β-Ga2O3 (C2/m), Al on Ga's site next to Li on Ga's site, charge -1, spin 1/2, on the Ga site with 4 O at a mean 1.84 Å and the Ga site with 6 O at a mean 2.00 Å, about C1 symmetry, nucleus: Ga with 6 O at 1.92 to 2.09 Å, 2.01 Å from the atom with the most spin
functional: r2SCAN on HSE06 geometries
CQ(⁶⁹Ga): 11.4 MHz
Voronoi spin population of the atom: -0.007 electrons

wurtzite GaN (P63mc), Sn on Ga's site next to a vacancy of N, charge +1, spin 1/2, about C1 symmetry, nucleus: Ga with 4 N at 1.94 to 1.96 Å, 5.18 Å from the atom with the most spin
functional: r2SCAN on HSE06 geometries
CQ(⁶⁹Ga): 7.85 MHz
Voronoi spin population of the atom: 0.009 electrons